DFT results

According to PBEsol, Au3In4Sn2 (#119) has a GH of 21.26 GPa, a Young's modulus (Voigt–Reuss–Hill average) of 58.14 GPa, a single-crystal elastic constant C11 of 98.34 GPa, a single-crystal elastic constant C12 of 54.47 GPa, a single-crystal elastic constant C13 of 63.34 GPa and a single-crystal elastic constant C33 of 98.96 GPa.

According to r2SCAN, a substitutional zinc impurity at the magnesium site (Zn_Mg) in Ba2MgAu (#160) (sublattice concentration 1/7) has a lattice parameter a of 4.774 Å, a lattice constant c of 25.75 Å, a ⟨dNN⟩ (dopant site, 3-fold coordination) of 2.715 Å and a lattice volume change on a per-atom basis of -1.087 %.

According to PBEsol, Nb2Ir2GaSb (#122) has a theoretical bandgap of 0.28 eV.

According to r2SCAN, SnSi5 (#1) has a lattice parameter a of 3.973 Å, a b of 7.967 Å and a lattice constant c of 8.918 Å.

At the LDA level, a substitutional phosphorus impurity at the tellurium site (P_Te) (site 1 of 2) in Y8GaTe4S3 (#166) (sublattice concentration 1/8) (remark: doubtful: it includes the strain energy of another functional's geometry) shows a substitution energy of -0.40 eV.

According to PBEsol, Mg3CuAl3Ge2 (#189) has an electronic density of states near the Fermi level (within about 0.2 eV) of 0.313 states/eV per atom, a GH of 43.56 GPa, a Young's modulus (Voigt–Reuss–Hill average) of 109.3 GPa, a single-crystal elastic constant C11 of 140.3 GPa, a single-crystal elastic constant C12 of 49.81 GPa and a single-crystal elastic constant C13 of 36.78 GPa.

According to MACE-MPA-0 (machine-learned potential), Ni7RhPd2 (#5) has a transverse wave speed cT in a polycrystalline solid of 2.913 km s⁻¹ and a Debye temperature from elastic constants of 420.5 K.

According to vdW-DF-cx, the (100) surface plane of NiIn3 (#136) (13.5 Å thin film) has an E_vac − EF of 4.05 eV.

According to r²SCAN+rVV10, the (11-20) surface plane of LaPtSbO6 (#149) (10.5 Å thin film) has a VBM depth below vacuum of 6.15 eV.

According to optB88-vdW, a substitutional oxygen impurity at the nitrogen site (O_N) in Co3CdN (#221) (12.5% O doping) has an electronic density of states near the Fermi level (within about 0.4 eV) of 1.020 states/eV per atom, a spin polarization around the Fermi energy of -39.97 %, a net spin magnetisation per cell of 23.73 μB and a maximum local spin moment of 1.055 μB.

At the PBEsol level, NaAg2TlSe2 (#164) shows a GH of 14.97 GPa, a Young's modulus (Voigt–Reuss–Hill average) of 39.65 GPa, a single-crystal elastic constant C11 of 91.04 GPa, a single-crystal elastic constant C12 of 57.00 GPa, a single-crystal elastic constant C13 of 23.34 GPa and a single-crystal elastic constant C33 of 29.26 GPa.

According to PBEsol, Ti2Fe3Pt4 (C2/m) has a lowest optical phonon frequency at Γ (imaginary shown as negative) of 79.01 cm^-1.

According to HSE06, the (10-10) surface plane of Ca3PdGa3Ge2 (#189) (6.0 Å thin film) has a theoretical bandgap of 0.00 eV.

According to r2SCAN, In2Al3P2As3 (#5) has a theoretical Eg (direct) of 1.906 eV.

At the PET-MAD-S 1.6 (machine-learned potential) level, neutral antisite rhodium on the niobium sublattice (Rh_Nb) in NbRh2Zn (#139) (32-atom cell, μi = μi(pure element)) (remark: doubtful: it relaxed to a cell whose proportions differ from the given one's by over 8%) shows a defect formation enthalpy ΔHf of 1.65 eV.

At the LDA level, the (110) surface plane of V3Ru (#225) (10.4 Å thin film) shows an electronic density of states near the Fermi level (within about 0.2 eV) of 1.030 states/eV per atom.